Q: What does PBEsol give for Tl-doped Au Σ5 (310)[001] symmetric tilt grain boundary (fcc) (one segregated atom for every 0.54 nm² of boundary) (remark: the same calculation in r2SCAN missed its lab check)?
A: The lowest segregation energy, referenced to a substitutional site in bulk Au (negative values favour segregation) is -0.78 eV.